DFT results

CoRhAl (P3m1, trigonal) by PET-OMat-S (machine-learned potential) -> volume per atom 13.4 Å^3/atom
ZnAu2Ga (P6_3/mmc, hexagonal) by DFT-LDA -> electronic density of states near the Fermi level (within about 0.2 eV) 0.194 states/eV per atom
anatase TiO2 (I4_1/amd, tetragonal) by DFT (PBEsol) -> average electron effective mass 0.56 mₑ; vs experimental value: electron mass 1 m_e (anatase, smallest effective mass, slightly oxygen-deficient)
V5CoSi2 (P-4m2, tetragonal), [110] axis strained by +3.6%, remaining dimensions unchanged by r2SCAN meta-GGA (remark: doubtful) -> E_strained − E_unstrained 17.60 meV atom⁻¹
C3H6N8O (P2_1/c, monoclinic), at 1 GPa by r2SCAN+rVV10 -> calculated smallest direct gap 3.344 eV
Hf5MoRu4 (P4/mmm, tetragonal) by HISS -> volume per atom 17.0 Å^3/atom
Ca4Sn2S3O5 (Pm, monoclinic), ε_biax = -1% in the (001) plane by DFT (PBEsol) (remark: doubtful) -> hole effective mass (harmonic mean over directions) 0.774 mₑ
ZnCdVN3 (Cm, monoclinic) by r2SCAN meta-GGA -> volume per atom 12.8 Å^3/atom